- Zr6CN4O [C2, monoclinic], under biaxial strain of +1.5% in the (001) plane: PET-OMat-S (machine-learned potential) E(ε) − E(0) 6.259 meV atom⁻¹, average of the two in-plane principal stresses (tension taken as positive) 5.397 GPa
- C15 TaCo2 [Fd-3m]: LDA calculated E_g 0.00 eV